r²SCAN+rVV10 run on α-cristobalite SiO2(101) surface with 4.9 single silanol groups per nm², band of the O-H stretch of OH bonded to Zr (the highest in wavenumber of 3 such; one mode per cell) at the reacting site before the step Zr-O-H* + HfCl4 → Zr-O-HfCl3* + HCl (earlier: ZrCl4 binds at O-H and loses Cl as HCl, then H2O replaces the grafted group's Cl with OH, releasing HCl (three times)), cell area 1.6 nm² (remark: not checked against measurements) finished: infrared intensity (per cell, field normal to the surface) = 120 km/mol